Computed values

According to DFT-r2SCAN, cubic SnAu4Li (space group F-43m) has a cell volume per atom of 19.7 Å³/atom.
At the DFT-HSE06 level, cubic GaSn4S8 (space group F-43m) shows a cell volume per atom of 23.6 Å³/atom.
At the HSE06+D3 level, trigonal ordered Ga0.75Al0.25Se0.5S0.5 (space group P3m1) shows a cell volume per atom of 23.6 Å³/atom.
At the r2SCAN+rVV10 level, Pb2CdZnO2S2 (space group P3m1) shows a cell volume per atom of 20.2 Å³/atom.